Simulation summary

1. O in the Σ7 (0001) twist grain boundary of HCP Ru, most stable interstitial segregation site, A = 1.33 nm² per solute atom: DFT (r2SCAN) (remark: this method missed its lab check) segregation energy with respect to the interstitial solute in bulk Ru (negative if bound) -1.23 eV